| formula | case | method | remark | result |
|---|---|---|---|---|
| C on Si's site near the interface of nitrided SiO2 on the polar faces of 4H-SiC | 5.8 Å into the 4H-SiC from interface 1, the Si face, (0001), of 4H-SiC against nitrided SiO2, at a site bonded to 4 C | HSE06 | one site in one model | net magnetic moment (spin only) in charge state +2 0.00 μ_B; shortest bond distance from the C atom, to a neighboring C, charge state +2 1.502 Å; IAO charge on the carbon atom (q = +2) 0.17 e |
| vacant Si site near the SiO2/Si(001) interface (structural model 3) | depth 2.0 Å in Si (interface 2), site coordinated by 4 Si | HSE06 | one site in one model; the defect moves or rebonds away from this site | net magnetic moment (spin only) in charge state -2 0.00 μ_B; d_min(Si–Si) across the vacancy, q = -2 2.39 Å |
| interstitial O near the interface of amorphous SiO2 on amorphous InGaZnO4 | 1.6 Å into the amorphous SiO2 from interface 2, bonded to 2 O at charge +2, bonded to 2 Si at charge -2 | HSE06 | one site in one model; its depth differs with its charge | net magnetic moment (spin only) in charge state +2 0.00 μ_B; shortest bond distance from the O atom, to a neighboring O, charge state +2 1.411 Å; IAO charge on the oxygen atom (q = +2) 0.07 e |
| Nb_Mo in free-standing monolayer 2H-MoS2 | - | HSE06 | the spin is unsure; such sites, shapes and spins missed their lab check | total magnetic moment (spin only) in charge state +1 2 μ_B |
| O-vacancy complex with 2 N in place of 2 neighboring O, near the interface between amorphous Al2O3 and the amorphous InGaZnO4 beneath it | within non-crystalline Al2O3, 1.2 Å from interface no. 1 | HSE06 | one site in one model; the defect moves or rebonds away from this site | net magnetic moment (spin only) in charge state +3 1 μ_B; Hirshfeld spin population of the most spin-polarized atom, N, charge state +3 0.68 μ_B |
| an O vacancy with added 2 H near the interface of amorphous Al2O3 on amorphous InGaZn4O7 | 2.2 Å into the amorphous InGaZn4O7 from interface 1 | HSE06 | one site in one model | net magnetic moment (spin only) in charge state +2 0.00 μ_B |